CaThP2 (space group R-3m) / r2SCAN+rVV10 / density: 5.45 g/cm³ / energy above competing phases: -39 meV/atom / cohesive energy: 5.54 eV/atom